Calculated properties

HSE06 gives the complex formed by germanium at the lanthanum position and nitrogen at the oxygen position in hexagonal lanthanum(III) oxide (P$\bar{3}$m1) (charge +1, spin 1/2, on the O site with 4 La at a mean 2.39 Å, about C1 symmetry, nucleus: La with 7 O at 2.40 to 2.75 Å, 4.98 Å from the atom with the most spin) (remark: this charge is never the stable one; the isotropic part lacks core polarization) an isotropic HFCC for lanthanum-139 of 22.6 MHz and an anisotropic ¹³⁹La hyperfine coupling constant b (A∥ = a + 2b) of 5.86 MHz.